Computed values

When one impact of a neutral 5 eV H atom on β-Si3N4(0001), bare and reconstructed (normal incidence, impact line 1.78 Å from a N atom 0.8 Å below the top and 0.46 Å from a Si atom 1.9 Å below the top, slab at 0 K) is calculated with PBEsol molecular dynamics (remark: not checked against measurements; one trajectory, not a mean), the kinetic energy of the reflected H is 4.55 eV and the share of its energy that the reflected H keeps is 90.9 %.